First-principles data

AsTe5 [Cmmm]
functional: r2SCAN+rVV10
average volume per atom: 30.1 Å^3/atom

La4CuAg [P4/mmm, no. 123]
functional: DFT-r2SCAN
spectral width of the hyperbolic regime: 0.00 eV
mean ε2 over 800–2500 nm (interband only, no Drude term): 36

Sr6Bi2PN [P21/c, no. 14]
functional: r2SCAN+rVV10
m_e* (⊥ ab): 0.11 m_0
electron effective mass along b: 0.15 m_0
m_e*[100]: 0.18 m_0

Ti2TaRh5 [Pbam, no. 55]
functional: DFT-r2SCAN
Im ε_inter at ħω = 3 eV: 28
Im ε_inter at ħω = 5 eV: 13

ZrTiZn4 [Pmmm]
functional: DFT-r2SCAN
density of states at the Fermi level: 0.64 per eV per atom

Pr2Rh3Si [R-3m, no. 166]
functional: DFT-r2SCAN
Im ε_inter at ħω = 3 eV: 16
Im ε_inter at ħω = 5 eV: 8.5

Mg2MnPt9 [P4/mmm, no. 123]
functional: DFT-r2SCAN
remark: metallic, and in good metals electrons carry most of the heat
ratio of bulk to shear moduli (K/G): 2.43
speed of longitudinal sound waves: 4.39 km/s
shear wave velocity: 2.26 km/s
average speed of sound: 2.53 km/s
θ_D: 305 K
minimum lattice thermal conductivity: 0.81 W m-1 K-1

CuMgCoF6 [C2/c, no. 15]
functional: r2SCAN+U
calculated band gap: 1.00 eV